Calculated properties

Calculations on NbW$_3$ (Fm$\bar{3}$m) with r²SCAN yield a ΔH$_f$ of -0.06 eV per atom.
Calculations on anticotunnite lithia with HSE06 yield a HSE06 BTE lattice thermal conductivity κ$_L$ in the best-conducting direction at 300 K of 4.09 W/(m·K).
Calculations on Ti3SiN2 (P63/mmc) with r²SCAN yield a V/N of 11.3 Å^3/atom.
With r²SCAN, we obtain for lanthanum tungsten nitride (LaWN$_3$) (R3c) a V/N of 13.0 Å^3/atom.